Computed values

Calculations on RuPd5 (space group C2/m, monoclinic) (uniaxial strain ε = +0.8% along [100]) with MACE-MPA-0 (machine-learned potential) yield an energy relative to the unstrained cell of 0.513 meV/atom and a uniaxial stress, positive in tension of 1.361 GPa.
Calculations on hexagonal InGaO3 (space group P63/mmc, hexagonal) (+1.5% [1-100]/[0001] shear strain) with r2SCAN meta-GGA yield an energy relative to the unstrained cell of 0.808 meV/atom and a shear stress of 1.498 GPa.
With PET-MAD-S 1.6 (machine-learned potential), we obtain for Ba2ZnAsBi (space group P21/m, monoclinic) (-3% equibiaxial strain in (010), other strain components zero) an energy relative to the unstrained cell of 13.77 meV/atom and a mean in-plane stress, positive in tension of -2.140 GPa.
With MACE-MPA-0 (machine-learned potential), we obtain for Al6C3N2 (space group R-3m) (-1% uniaxial strain along [1-100]) an energy relative to the unstrained cell of 0.977 meV/atom and a uniaxial stress, positive in tension of -2.714 GPa.
Calculations on C4Cl4S3 (space group P-1) (-1.5% biaxial strain in the (001) plane) with r2SCAN+D3(BJ) yield an energy relative to the unstrained cell of 0.771 meV/atom and a mean in-plane stress, positive in tension of -0.409 GPa.
With PET-OMat-S (machine-learned potential), we obtain for MnCo3Al2 (space group P-3m1, trigonal) (ε = +3% along [0001], all other strain components zero) an energy relative to the unstrained cell of 10.68 meV/atom and a uniaxial stress, positive in tension of 9.384 GPa.
Calculations on KHg4Bi3 (space group P4/mmm, tetragonal) (under biaxial strain of -3% in the (001) plane) with PET-OMat-S (machine-learned potential) yield an energy relative to the unstrained cell of 4.750 meV/atom and a mean in-plane stress, positive in tension of -0.618 GPa.
Calculations on AgCu8 (space group P-31m, trigonal) (ε = +1% along [1-100], all other strain components zero) with r2SCAN meta-GGA yield an energy relative to the unstrained cell of 0.752 meV/atom and a uniaxial stress, positive in tension of 2.474 GPa.
Calculations on beta-acetonitrile (C2H3N) (uniaxial strain ε = +1.5% along [010]) with r2SCAN+D3(BJ) yield an energy relative to the unstrained cell of 0.118 meV/atom and a uniaxial stress, positive in tension of 0.265 GPa.
With PET-MAD-S 1.6 (machine-learned potential), we obtain for CuNb13O33 (space group C2/m, monoclinic) (under biaxial strain of +3% in the (100) plane) an energy relative to the unstrained cell of 19.66 meV/atom and a mean in-plane stress, positive in tension of 7.085 GPa.
With r2SCAN+D3(BJ), we obtain for Hf2Zr2Se7Te (space group Pm, monoclinic) (uniaxial strain ε = +1.5% along [100]) an energy relative to the unstrained cell of 1.892 meV/atom and a uniaxial stress, positive in tension of 1.595 GPa.
With SevenNet-l3i5 (machine-learned potential), we obtain for K2TaCl6 (space group Fm-3m, cubic) (under biaxial strain of -1% in the (110) plane) an energy relative to the unstrained cell of 0.338 meV/atom and a mean in-plane stress, positive in tension of -0.182 GPa.